First-principles data

1. N on O's site with added F near the interface of amorphous SiO2 on amorphous InGaZnO4, 6.5 Å into the amorphous InGaZnO4 from interface 1: DFT (r2SCAN) (remark: one site in one model; a metastable level in HSE06; the glass itself may hold the carrier; its depth differs with its charge; the same calculation in HSE06 missed its lab check) thermodynamic charge-state transition energy (-1/-2) measured from the valence band top of amorphous InGaZnO₄ 0.74 eV